Computed values

* Al13AsP10Se3 [#143]: r2SCAN+rVV10 bulk modulus B 75 GPa
* Mn-Bi compound Mn9Bi8 [#187]: r2SCAN meta-GGA volume per atom 23.7 Å3/atom